DFT results

According to mBEEF, tetragonal Na₂RaSnSe₄ (space group I4̄2m) has a volume per atom of 31 Å^3/atom.

According to GGA-PBEsol, La2AlNiO6 (space group C2/m) has a volume per atom of 11 Å^3/atom.

According to r²SCAN, Ru2NiAl3 (space group P4/mmm) has a volume per atom of 13 Å^3/atom.

At the HSE level, trigonal In₃Sn₂ (space group P3̄m1) shows a bulk elastic modulus of 40 GPa.

According to HSE, orthorhombic ordered TiPtSn₀.₇₅Si₀.₂₅ (space group Pmm2) has a calculated direct gap E_g,dir of 1.372 eV.

At the r²SCAN+SOC level, monoclinic Cu₂In (space group C2/c) (-1.2% biaxial strain parallel to (010)) shows a volume per atom of 15 Å^3/atom.

At the DFT-LDA level, tetragonal KLiTe (space group P4/nmm) shows a ΔE_f of -1.1 eV/atom.

At the GGA-PBEsol level, monoclinic ordered Cs₁.₅K₀.₅AuP (space group Pm) (remark: doubtful) shows a total (electronic + ionic) dielectric constant of 15.